{"formula": "Sr2Rh2Cu15 intermetallic", "sg": "R-3m", "xc": "DFT-r2SCAN", "Rh 4d electron count per atom (filled states)": 8.6, "EF-referenced center of mass of the occupied Rh 4d partial DOS [eV]": -2.29, "Cu 3d electron count per atom (filled states)": 9.8, "EF-referenced center of mass of the occupied Cu 3d partial DOS [eV]": -2.98}
{"formula": "Ba2Pt3AgBi4 intermetallic", "sg": "P-4m2", "xc": "r2SCAN+rVV10", "Bi 6s electron count per atom (filled states)": 1.8, "EF-referenced center of mass of the occupied Bi 6s partial DOS [eV]": -11.17, "Bi 6p electron count per atom (filled states)": 3.6, "EF-referenced center of mass of the occupied Bi 6p partial DOS [eV]": -3.17}
{"formula": "silver vanadium fluoride (Ag2VF8)", "sg": "C2/m", "xc": "r2SCAN+rVV10", "Ag 4d electron count per atom (filled states)": 9.6, "EF-referenced center of mass of the occupied Ag 4d partial DOS [eV]": -1.87, "V 3d electron count per atom (filled states)": 2.6, "EF-referenced center of mass of the occupied V 3d partial DOS [eV]": -6.26, "F 2p electron count per atom (filled states)": 5.5, "EF-referenced center of mass of the occupied F 2p partial DOS [eV]": -4.44}
{"formula": "barium cobalt tantalum oxide (Ba2CoTaO6)", "sg": "I4/mmm", "xc": "r2SCAN+U", "O 2p electron count per atom (filled states)": 5.1, "occupied O 2p band center relative to the valence band maximum [eV]": -1.97}
{"formula": "YRhSn intermetallic", "sg": "Pnma", "xc": "DFT-r2SCAN", "Sn 5p electron count per atom (filled states)": 2.9, "EF-referenced center of mass of the occupied Sn 5p partial DOS [eV]": -2.93}
{"formula": "PdGaO2", "sg": "R-3m", "xc": "DFT-r2SCAN", "O 2p electron count per atom (filled states)": 4.9, "EF-referenced center of mass of the occupied O 2p partial DOS [eV]": -4.91}
{"formula": "C13H9MnNO5", "sg": "Imma", "xc": "r2SCAN+rVV10", "C 2p electron count per atom (filled states)": 2.5, "occupied C 2p band center relative to the valence band maximum [eV]": -6.27, "O 2p electron count per atom (filled states)": 4.7, "occupied O 2p band center relative to the valence band maximum [eV]": -4.78}
{"formula": "Gd2SrK7B15O30", "sg": "R32", "xc": "DFT-r2SCAN", "K 3p electron count per atom (filled states)": 6.0, "occupied K 3p band center relative to the valence band maximum [eV]": -11.52, "Gd 5d electron count per atom (filled states)": 1.1, "occupied Gd 5d band center relative to the valence band maximum [eV]": -2.71, "Gd 4f electron count per atom (filled states)": 7.1, "occupied Gd 4f band center relative to the valence band maximum [eV]": -1.62}